Computed values

a study of an altermagnet's splitting in HSE06 (with r²SCAN's k-mesh correction) run on CuO in Cccm finished: HSE06-calculated average altermagnetic (AM) splitting of opposite-spin bands = 0.212 eV